We ran HSE06 on O vacancy with added S near the amorphous SiO2/amorphous InGaZnO4 interface (model 2) (a-SiO2 side of interface 1, d = 0.4 Å) (remark: one site in one model; the defect moves or rebonds away from this site; includes a wider rearrangement of the stack; this method missed its lab check) and found that its (+3/+2) charge transition level above the a-InGaZnO4 VBM is 0.96 eV.